{"compound": "Sr4BiTe2Br", "space_group": "I4/mmm, No. 139", "method": "MACE-MPA-0+D3(BJ) (machine-learned potential)", "bulk modulus [GPa]": 36}
{"compound": "La8As5S3", "space_group": "R-3m, No. 166", "method": "r2SCAN-L", "formation energy per atom [eV atom⁻¹]": -2.03}
{"compound": "Ga5Al2Sb7", "space_group": "P1, No. 1", "system": "lead-for-gallium substitution (site 1 of 3), 1-in-10 replacement", "method": "HSE06", "theoretical width of the largest electronic gap close to EF [eV]": 0.581, "theoretical electronic gap between occupied and empty levels [eV]": 0.000}
{"compound": "Hf6RhSn2", "space_group": "P-62m, No. 189", "system": "scandium-for-hafnium substitution (13-fold site), 1-in-18 replacement", "method": "r²SCAN", "a-axis lattice constant [Å]": 7.970, "lattice constant c [Å]": 3.454, "doped-site bond distance d_avg, averaged over the 13 nearest neighbours [Å]": 3.216, "lattice volume change on a per-atom basis [%]": 0.327}
{"compound": "MgAl2HfO6", "space_group": "R3", "method": "PBEsol", "formation energy per atom [eV atom⁻¹]": -3.14}
{"compound": "Hf2Co2In", "space_group": "P4/mbm, No. 127", "method": "LDA", "DOS within ~0.2 eV of EF [states/eV per atom]": 0.851}
{"compound": "SrYAuSe3(010)", "space_group": "P2_1/m, No. 11", "system": "d_slab = 8.2 Å", "method": "PBEsol", "specific surface energy [J/m2]": 0.60}
{"compound": "Ti10PdSb5", "space_group": "C2, No. 5", "system": "neutral antimony-site vacancy (next to 10 Ti), supercell size: 32 atoms", "method": "r²SCAN", "DOS within ~0.4 eV of EF [states/eV per atom]": 0.992}